First-principles data

formula  system  method  remark  energy relative to 1 perovskite CaTiO3 + 1 rock-salt CaO [meV per formula unit]
RP-type layered perovskite Ca₂TiO₄  under stress-free conditions  r²SCAN+rVV10  not checked against measurements  165.8